[GGA-PBEsol] LaPt2Si2 [I4/mmm, no. 139]: a-axis length = 4.238 Å, unit cell dimension c = 9.968 Å
[r²SCAN] SnSi5 [P3m1], As substituting for Sn, 1 in 4: a-axis length = 3.948 Å, unit cell dimension c = 9.666 Å, average distance from the dopant site to its 4 nearest neighbors = 2.425 Å, change in average atomic volume = -2.554 %